DFT results

According to PET-OMAD-S (machine-learned potential), cubic sodium lanthanum ruthenium hydride NaLaRuH6 in F-43m (+6.75% [001]/[110] shear strain) has an energy relative to the unstrained cell of 3.457 meV/atom and a shear stress of 1.620 GPa.
According to SevenNet-l3i5 (machine-learned potential), rhombohedral Ca4N2ClI in R-3m (under biaxial strain of -1.2% in the (11-20) plane) has an energy relative to the unstrained cell of 2.126 meV/atom and a mean in-plane stress, positive in tension of -1.358 GPa.
According to PET-OMat-S (machine-learned potential), tetragonal lithium oxide Li2O in P4_2/mnm (under biaxial strain of -1.2% in the (110) plane) has an energy relative to the unstrained cell of 1.753 meV/atom and a mean in-plane stress, positive in tension of -2.483 GPa.
According to r²SCAN, B3 ZnO (under biaxial strain of +0.8% in the (110) plane) has an energy relative to the unstrained cell of 1.175 meV/atom and a mean in-plane stress, positive in tension of 1.834 GPa.
According to r2SCAN+D3(BJ)-ATM, SrAg2Ga in R-3m (+1.6% uniaxial strain along [1-100], other dimensions held) (remark: doubtful) has an energy relative to the unstrained cell of 1.854 meV/atom.
According to r2SCAN+SOC, orthorhombic potassium silver antimonide K2AgSb in Cmcm (-1.5% [100] uniaxial strain) has an energy relative to the unstrained cell of 0.935 meV/atom and a uniaxial stress, positive in tension of -0.590 GPa.
At the rSCAN level, trigonal strontium aluminum carbide SrAl2C2 in P-3m1 (under biaxial strain of +1.6% in the (0001) plane) shows an energy relative to the unstrained cell of 6.447 meV/atom and a mean in-plane stress, positive in tension of 4.521 GPa.
At the PET-OMat-S (machine-learned potential) level, zinc-blende InSb in F-43m (-1.2% uniaxial strain along [001]) shows an energy relative to the unstrained cell of 0.384 meV/atom and a uniaxial stress, positive in tension of -0.300 GPa.